Simulation summary

ordered Sn0.25Si0.75O2 (space group No. 115); MACE-MPA-0 (machine-learned potential) (remark: doubtful: the cell and its end members may not have kept one structure); energy relative to the composition-weighted average of SiO2 and SnO2 in their Fd-3m forms 41.31 meV/atom